Compound, Space group, System, experiment, Functional, Remark, Result
perovskite GdTiO3, -, "(100) surface plane, 8.4 Å film", -, PBEsol+DMFT, 4f levels left out, calculated E_gap 0.00 eV
AlBN2, C222, "Si substituting for B, under +3% of biaxial strain in the (110) plane ({100} on the underlying cubic axes), 12.5% Si", -, GGA-PBEsol, -, length of lattice vector a 3.914 Å; b 4.068 Å; lattice parameter c 8.470 Å; average distance from the impurity site to the 4 nearest atoms 1.773 Å; volumetric strain based on volume per atom 1.847 %
Cs2NbSeCl5, I4mm, "(100) surface plane, 7.3 Å film", -, GAM, -, conduction band minimum below the vacuum level 4.40 eV
titanium sulfide TiS5, Cmcm, "2D form, 2 layers", -, HSE06+D3(BJ), -, energy of cleavage 0.54 J/m²
cesium scandium sulfide CsScS2, P6_3/mmc, "(11-20) surface plane, 5.7 Å film", -, r2SCAN+rVV10, -, surface energy σ 0.66 J/m²
silicon monotelluride, Cmc2_1, "2D form, 1 layer", -, DFT-LDA, -, formation enthalpy 0.09 eV atom⁻¹
scandium zinc indium oxide ScZn3InO6, R3m, "point defect Va_Zn^{×} (site 3 of 3), 33-atom cell, from the pure elements", -, DFT-LDA, doubtful: it includes the strain energy of another functional's geometry, E_f 5.28 eV
magnesium metasilicate post-perovskite, -, "point defect Bi_Si, 25% Bi", "undoped MgSiO3 (enstatite, Pbca): band gap 8.8 eV (300 K, normal-incidence specular reflectance)", GGA-PBEsol, -, calculated widest band gap in the vicinity of the Fermi level 3.517 eV; calculated highest occupied to lowest unoccupied eigenvalue gap 0.207 eV
hafnium titanium carbide Hf5Ti3C8, Cm, "point defect N_C (site 4 of 8), 1 in 24", -, r2SCAN meta-GGA, -, electronic density of states near the Fermi level (within about 0.4 eV) 0.131 states/eV per atom
In3AlSb3As, Pm, -, -, r2SCAN meta-GGA, -, crystal density 5.265 g/cm³; average nearest-neighbor distance 2.675 Å; length of lattice vector a 7.739 Å; b 4.506 Å; lattice parameter c 7.781 Å; β angle of the conventional unit cell 109.4 degrees
intermetallic ScHfPt4Al2, P-6m2, "point defect Nb_Hf, 1 in 4", -, MACE-MPA-0 (machine-learned potential), -, substitution energy 1.05 eV
copper cobalt telluride CuCo2Te4, I4_1/amd, "point defect Sb_Te, 1 in 16", -, OFR2, -, electronic density of states near the Fermi level (within about 0.4 eV) 0.403 states/eV per atom
Zn2CdHg2Se2Te3, P1, -, -, DFT-LDA, -, cell volume per atom 28.0 A^3/atom
Cu2CdSiS3Se, Cm, "(010) surface plane, 15.5 Å film", -, HSE06 hybrid DFT, -, ionization energy 6.37 eV
CdHgSSe, Pmn2_1, -, -, PET-OMAD-S (machine-learned potential), -, isotropic shear modulus μ (Hill approximation) 14.60 GPa; VRH Young's modulus 40.17 GPa; Poisson's ratio (Hill) 0.376; longitudinal wave velocity of the polycrystalline aggregate 3.335 km/s; polycrystalline transverse sound velocity 1.487 km/s; θD from the mean sound velocity 167.2 K
MgPb2SSe2, Imm2, "(100) surface, 4.1 Å film", -, r2SCAN meta-GGA, -, ionization energy 5.01 eV